Crystal & Space group & Theory & Remark & Mixing energy relative to La5TlSe4 and La5TlS4 in the I4/m structure [meV atom⁻¹] \\
\hline
TlLa5Se3S & Cm, #8 & BLYP & doubtful: it includes the strain energy of another functional's geometry & 3.168 \\